DFT results

P(Si) (site 6 of 7) in Ge6Si7Sn (space group Cm, No. 8) (on 1 of 21 sublattice sites) was studied in PET-OMat-S (machine-learned potential), where its substitution energy equals 0.28 eV.